N on O's site with added H near the interface of amorphous HfO2 on amorphous InGaZn4O7, 6.7 Å into the amorphous InGaZn4O7 from interface 1 / HSE06 (remark: one site in one model; the passivant doesn't stay bonded at the defect; its depth differs with its charge) / net spin magnetic moment in charge state +4: 2 Bohr magnetons / Hirshfeld spin moment of the N atom carrying the most spin, charge state +4: 1.02 Bohr magnetons
interstitial H near the interface of SiO2 on the polar faces of 4H-SiC, 2.0 Å into the amorphous SiO2 from interface 2, the C face, (000-1), of 4H-SiC against SiO2, bonded to 1 O at charge +1, bonded to 1 C at charge -1 / HSE06 (remark: one site in one model) / net spin magnetic moment in charge state +1: 0.00 Bohr magnetons / H–O bond length, the shortest bond of the H atom, in charge state +1: 1.017 angstrom / IAO charge on the hydrogen atom (q = +1): 0.39 e
threefold-coordinated Ge atom bonded to two Ge and one O, close to the GeO2/Ge(001) interface, located in Ge, interface 1 at a distance of 0.8 Å / HSE06 (remark: one site in one model) / net spin magnetic moment in charge state 0: 1 Bohr magnetons / Ge–O bond length, the shortest bond of the Ge atom, in charge state 0: 1.769 angstrom / IAO charge on the germanium atom (q = 0): 0.56 e / Hirshfeld spin moment of the Ge atom carrying the most spin, charge state 0: 0.44 Bohr magnetons
Se vacancy near the interface of amorphous HfO2 on monolayer WSe2, z = 1.6 Å into the ML WSe2 from interface 2, site with 3 W nearest neighbours / HSE06+D3(BJ) (remark: one site in one model) / net spin magnetic moment in charge state -1: 1 Bohr magnetons / shortest W-W distance across the vacancy in charge state -1: 2.93 angstrom / Hirshfeld spin moment of the W atom carrying the most spin, charge state -1: 0.57 Bohr magnetons
an O vacancy near the interface of SiO2 on Si(110), 3.4 Å into the amorphous SiO2 from interface 2, at a site bonded to 2 Si / HSE06 (remark: one site in one model) / net spin magnetic moment in charge state +1: 1 Bohr magnetons / shortest Si-Si distance across the vacancy in charge state +1: 4.05 angstrom / Hirshfeld spin moment of the Si atom carrying the most spin, charge state +1: 0.65 Bohr magnetons
V_O with added H near the a-Al2O3/a-InGa3Zn2O8 interface, in the amorphous Al2O3, 0.4 Å away from interface 2 / HSE06 (remark: one site in one model; the passivant doesn't stay bonded at the defect) / net spin magnetic moment in charge state +3: 0.00 Bohr magnetons / H–O bond length, the shortest bond of the H atom, in charge state +3: 0.975 angstrom / IAO charge on the hydrogen atom (q = +3): 0.37 e
oxygen vacancy (V_O) close to the interface between amorphous SiO2 and amorphous InGaZnO4, distance to interface 1 = 4.2 Å, in a-InGaZnO4, nearest neighbors 1 × Ga, 2 × In / HSE06 (remark: one site in one model) / net spin magnetic moment in charge state +1: 1 Bohr magnetons / shortest distance between neighbouring atoms across the vacancy, Ga-In, charge state +1: 3.90 angstrom / Hirshfeld spin moment of the In atom carrying the most spin, charge state +1: 0.50 Bohr magnetons
V_O with added F near the a-Al2O3/a-InGaZnO4 interface, in the amorphous InGaZnO4, 0.2 Å away from interface 1 / HSE06 (remark: one site in one model) / net spin magnetic moment in charge state +1: 0.00 Bohr magnetons / F–Ga bond length, the shortest bond of the F atom, in charge state +1: 1.871 angstrom / IAO charge on the fluorine atom (q = +1): -0.55 e
individual CH4 molecule on an unsupported graphene monolayer containing a single-ring six-vacancy cluster with 6 N_C substitutions on its rim, at the equilibrium physisorption geometry / r2SCAN+rVV10 (remark: the molecule can also react with the sheet) / net magnetic moment: 0.00 Bohr magnetons
As dangling bond (backed by one As, one Ga and one In) with S in place of the As near the interface of Al2O3 on As-terminated In0.5Ga0.5As(001), in the In0.5Ga0.5As, 0.9 Å away from interface 1 with Al2O3, top (001) face, arsenic termination / HSE06 (remark: one site in one model) / net spin magnetic moment in charge state 0: 0.00 Bohr magnetons / S–As bond length, the shortest bond of the S atom, in charge state 0: 2.386 angstrom / IAO charge on the sulfur atom (q = 0): -0.27 e
extra hydrogen atom in an interstitial position near the boundary between HfO2/SiO2 and the (001) face of Si0.75Ge0.25 strained to match silicon, 0.6 Å into the amorphous SiO2 from interface 4, the lower (001) face of Si0.75Ge0.25 against SiO2, bonded to 2 Si at charge +1, bonded to 1 Si at charge -1 / HSE06 (remark: one site in one model) / net spin magnetic moment in charge state 0: 1 Bohr magnetons / H–Si bond length, the shortest bond of the H atom, in charge state 0: 1.481 angstrom / IAO charge on the hydrogen atom (q = 0): -0.12 e / Hirshfeld spin moment of the Ge atom carrying the most spin, charge state 0: 0.44 Bohr magnetons
substitutional defect P_Se in an unsupported InSe sheet one monolayer thick / HSE06 (remark: such sites, shapes and spins missed their lab check) / N_↑ − N_↓ (q = -1): 0.0 Bohr magnetons / nearest-neighbor distance of the P atom (to In) in the -1 charge state: 2.52 angstrom / Bader charge of P for the defect in charge state -1: -0.81 e
near-interface O dangling bond back-bonded to two Al for amorphous Al2O3 on monolayer MoS2, in the amorphous Al2O3, 1.7 Å away from interface 1 / HSE06+D3(BJ) (remark: one site in one model) / net spin magnetic moment in charge state -1: 0.00 Bohr magnetons / O–Al bond length, the shortest bond of the O atom, in charge state -1: 1.704 angstrom / IAO charge on the oxygen atom (q = -1): -0.97 e
Mo-site Os in free-standing 2H-MoSe2 single layer / HSE06 (remark: such sites, shapes and spins missed their lab check) / N_↑ − N_↓ (q = +2): 0.0 Bohr magnetons / nearest-neighbor distance of the Os atom (to Se) in the +2 charge state: 2.49 angstrom / Bader charge of Os for the defect in charge state +2: 0.22 e / N_↑ − N_↓ (q = +1): 1 Bohr magnetons / nearest-neighbor distance of the Os atom (to Se) in the +1 charge state: 2.45 angstrom / Bader charge of Os for the defect in charge state +1: 0.27 e
substitutional defect S_O in an unsupported SnO sheet one monolayer thick / HSE06 (remark: such sites, shapes and spins missed their lab check) / N_↑ − N_↓ (q = 0): 0.0 Bohr magnetons / nearest-neighbor distance of the S atom (to Sn) in the 0 charge state: 2.61 angstrom / Bader charge of S for the defect in charge state 0: -1.07 e / N_↑ − N_↓ (q = -1): 1 Bohr magnetons / nearest-neighbor distance of the S atom (to Sn) in the -1 charge state: 2.60 angstrom / Bader charge of S for the defect in charge state -1: -1.06 e
a Ga dangling bond (backed by three N) near the interface of SiO2 on the polar faces of GaN, 0.7 Å into the GaN from interface 1, the Ga face, (0001), of GaN against SiO2 / HSE06 (remark: one site in one model) / net spin magnetic moment in charge state -1: 0.00 Bohr magnetons / Ga–N bond length, the shortest bond of the Ga atom, in charge state -1: 2.098 angstrom / IAO charge on the gallium atom (q = -1): 0.34 e
Si substituting for In, with H added, near the a-HfO2/a-In3GaZn2O8 interface, in the amorphous In3GaZn2O8, 3.3 Å away from interface 1 / HSE06 (remark: one site in one model) / net spin magnetic moment in charge state +2: 0.00 Bohr magnetons
V_O with added H near the a-Al2O3/a-InGaZn4O7 interface, in the amorphous InGaZn4O7, 1.0 Å away from interface 1 / HSE06 (remark: one site in one model; the passivant doesn't stay bonded at the defect; its depth differs with its charge) / net spin magnetic moment in charge state +3: 0.00 Bohr magnetons / H–O bond length, the shortest bond of the H atom, in charge state +3: 1.021 angstrom / IAO charge on the hydrogen atom (q = +3): 0.36 e
freestanding GaS monolayer with one S atom replaced by O2 / HSE06 (remark: such sites, shapes and spins missed their lab check) / N_↑ − N_↓ (q = 0): 0.0 Bohr magnetons / N_↑ − N_↓ (q = -1): 1 Bohr magnetons / N_↑ − N_↓ (q = -2): 0.0 Bohr magnetons
oxygen vacancy (V_O) close to the interface between amorphous Al2O3 and amorphous SiO2, distance to interface 2 = 1.4 Å, in a-SiO2, nearest neighbors 1 × Al, 1 × Si / HSE06 (remark: one site in one model) / net spin magnetic moment in charge state +2: 0.00 Bohr magnetons / shortest distance between neighbouring atoms across the vacancy, Si-Al, charge state +2: 4.29 angstrom
O-vacancy complex with 2 N in place of 2 neighboring O, near the interface between amorphous HfO2 and the amorphous In2O3 beneath it, in the amorphous In2O3, 2.4 Å away from interface 1 / HSE06 (remark: one site in one model) / net spin magnetic moment in charge state +2: 0.00 Bohr magnetons
Zn_Sn point defect in suspended monolayer 1T-SnS2 / HSE06 (remark: such sites, shapes and spins missed their lab check) / N_↑ − N_↓ (q = +2): 0.0 Bohr magnetons / nearest-neighbor distance of the Zn atom (to S) in the +2 charge state: 2.29 angstrom / Bader charge of Zn for the defect in charge state +2: 0.96 e / N_↑ − N_↓ (q = +1): 1 Bohr magnetons / nearest-neighbor distance of the Zn atom (to S) in the +1 charge state: 2.32 angstrom / Bader charge of Zn for the defect in charge state +1: 0.97 e
an N dangling bond (backed by two Si) near the interface of Si3N4 on the polar faces of GaN, 3.3 Å into the amorphous Si3N4 from interface 1, the Ga face, (0001), of GaN against Si3N4 / HSE06 (remark: one site in one model; the defect moves or rebonds away from this site) / net spin magnetic moment in charge state -1: 0.00 Bohr magnetons / N–Si bond length, the shortest bond of the N atom, in charge state -1: 1.709 angstrom / IAO charge on the nitrogen atom (q = -1): -1.14 e
O vacancy with added NH near the interface of amorphous Al2O3 on bixbyite In2O3(001), 0.0 Å from interface 1, on the bixbyite In2O3 side / HSE06 (remark: one site in one model) / net spin magnetic moment in charge state 0: 0.00 Bohr magnetons